Simulation summary

Formula & Symmetry & Method & Cs 5p electron count per atom (filled states) & Centre of gravity of the occupied Cs 5p states with respect to the top of the valence band [eV] & C 2p electron count per atom (filled states) & Centre of gravity of the occupied C 2p states with respect to the top of the valence band [eV] & O 2p electron count per atom (filled states) & Centre of gravity of the occupied O 2p states with respect to the top of the valence band [eV] \\
\hline
CsC$_4$O$_3$SF$_9$ & P2$_1$ & r²SCAN+rVV10 & 6.0 & -5.33 & 1.7 & -7.63 & 4.9 & -2.44 \\